## Zn-doped (10-12)[1-210] symmetric tilt grain boundary in hcp Ru, substitutional (Ru replaced), solute loading 5.84 atoms per nm²
PBEsol + Landauer transport results
remark: the same calculation in r2SCAN missed its lab check on pure metals' clean boundaries; may not be converged
added area-specific resistance vs. the undoped boundary: 0.173 fΩ m²
area-normalized resistance: 0.717 fΩ m²
mean electron reflection probability: 55.4 %
Landauer G/A: 0.7727 ×10¹⁵ S/m²

## Ta-decorated bcc Mo Σ11(332)[1-10] symmetric tilt GB, substitutional (Mo replaced), solute loading 1.07 atoms per nm²
LAK + Landauer transport results
remark: the same calculation in r2SCAN missed its lab check on pure metals' clean boundaries; may not be converged
added area-specific resistance vs. the undoped boundary: -0.026 fΩ m²
area-normalized resistance: 0.931 fΩ m²
mean electron reflection probability: 51.9 %
Landauer G/A: 0.5571 ×10¹⁵ S/m²